* Cu<sub>6</sub>Ir [R-3m]: SevenNet-l3i5 (machine-learned potential) incompressibility 170 GPa
* GaCuPd<sub>2</sub> [P4/mmm], (001) biaxial strain, ε = -0.8%: HSE06 hybrid DFT atomic volume 14 Å3/atom
* Fe2Pd5 [Immm]: MACE-MPA-0 (machine-learned potential) (remark: without LO-TO splitting) top zone-centre optical mode 196 cm-1
* Ti<sub>2</sub>TaSe<sub>6</sub> [C2/m], -3.6% biaxial (001) strain at constant perpendicular cell length: optB86b-vdW N(E) within ~0.2 eV of E<sub>F</sub> 0.412 states/eV per atom
* TaCr<sub>2</sub>TiC<sub>2</sub> [P6<sub>3</sub>/mmc]: PET-OMat-S (machine-learned potential) (remark: without LO-TO splitting) top zone-centre optical mode 647 cm-1
* Pb<sub>4</sub>BaSe<sub>5</sub> [Immm]: sX-LDA computed electronic band gap 1.3 eV
* CoRu<sub>3</sub>NbTa<sub>3</sub> [Amm2]: MACE-MPA-0 (machine-learned potential) (remark: without LO-TO splitting) top zone-centre optical mode 211 cm-1
* Ag<sub>3</sub>Au<sub>4</sub> [Immm]: EAM (force field) atomic volume 17 Å3/atom
* A15 trimolybdenum silicide [Pm-3n], (001) biaxial strain, ε = +3%: DFT (PBEsol) optical reflectance for 589 nm light 57.47 %, refractive index n (λ = 589 nm) 4.139, refractive index n (λ = 193 nm) 1.585, imaginary part of the refractive index at 193 nm 2.643
* CdI2-type silicon disulfide: rev-vdW-DF2 ΔE<sub>f</sub> -0.7 eV/atom [experiment: SiS2 (Ibam): formation enthalpy = -250.6 kJ/mol, or -0.8658 eV/atom (298 K)]
* SnZn<sub>2</sub>GeN<sub>4</sub> [Pmn2<sub>1</sub>], (010) biaxial strain, ε = +2.25%: HSE06 hybrid DFT computed min. direct gap 1.823 eV, strain energy per atom 12.58 meV per atom, average in-plane normal stress (+ tensile, − compressive) 7.207 GPa
* AuRuP [F-43m]: PET-OMat-S (machine-learned potential) ΔE<sub>f</sub> 0.0 eV/atom